DFT results

Cu₄PdAg₃Hf₄ in I4mm, No. 107; r²SCAN; bulk modulus: 145 GPa